Calculated properties

Compound  Case  Functional  Remark  Result
substrate-free ZrO<sub>2</sub> film with a thickness of 8 cation layers, cut parallel to the (011) plane of the polar Pca21 crystal  polar axis: c, cell area: 38 Å², adsorbed H<sub>2</sub>O: 3 per face, H⁺ moved from positive to negative face: 1  r2SCAN+rVV10  not checked against measurements  surface energy (mean of both faces, relative to the crystal and free H2O at 0 K) -0.10 J/m2; energy relative to the bulk monoclinic (P21/c) phase and free H2O at 0 K 5.6 meV per cation; energy of the crystal that it was cut from relative to the bulk monoclinic (P21/c) phase 34.8 meV per cation
substrate-free HfO<sub>2</sub> film 4 cation layers thick, cut parallel to the (010) plane of the monoclinic P21/c crystal  bare surfaces  r2SCAN on r2SCAN+rVV10 geometries  not checked against measurements; it may have no barrier to the lower form; only metastable  surface energy (mean of both faces) 2.19 J/m2; energy relative to the bulk monoclinic (P21/c) phase 901.8 meV per cation; magnitude of the difference between its faces' vacuum levels 0.01 eV